Q: What does r2SCAN+D3(BJ) give for Ba2AsPS6 [R3]?
A: The lowest optical phonon at the zone centre (negative if imaginary) is -60.70 cm⁻¹.

Task: estimate the r2SCAN+rVV10 result for PdCo8 [I4/mmm] (+3% biaxial strain in the (001) plane).
Answer: density of states within about 0.2 eV of the Fermi level 0.763 states/eV per atom, spin polarisation near the Fermi level -63.97 %, largest spin moment on one atom 2.000 μB, energy relative to the unstrained cell 11.61 meV/atom and mean in-plane stress, positive in tension 5.070 GPa

Q: What does PBEsol give for NiPtFe4 [Cmmm]?
A: The density of states within about 0.2 eV of the Fermi level is 0.960 states/eV per atom, the spin polarisation near the Fermi level is -15.09 %, the shear modulus (Hill average) is 59.65 GPa, the Young's modulus (Hill average) is 162.1 GPa, the largest spin moment on one atom is 2.611 μB and the Poisson's ratio (Hill average) is 0.358.

Q: What does HSE06 give for ZnCu6Ni [P4/mmm]?
A: The calculated band gap is 0.00 eV.